First-principles data

compound; case; theory; remark; IR intensity per cell from the dynamic dipole normal to the surface [km/mol]
Si(001)-(2×1):H surface; "band of the scissor of SiH2 bonded to two Si (2 modes per cell) at the reacting site before the step H* + H* → H2(g) (with both atoms from the first of two neighbouring top atoms that aren't dimerised (SiH-H and SiH-H); each site atom also has an outer H), 2.4 nm² cell"; rev-vdW-DF2; not checked against measurements; 24
amorphous SiO₂ surface carrying 4.1 × 10¹⁴ OH/cm²; "band of the Si-O stretch of OH bonded to Si (mixed with the motion of the slab's own bonds; the higher in wavenumber of 2 such; 2 modes per cell) at the reacting site before the step O-H* + O-Hf(C5H5)(NMe2)2* → (O)2Hf(C5H5)(NMe2)* + HNMe2 (earlier: HfCp(NMe2)3 binds at O-H and loses NMe2 as HNMe2), 1.5 nm² cell"; r2SCAN+rVV10; "not checked against measurements; one small patch, and a learned potential made the glass"; 360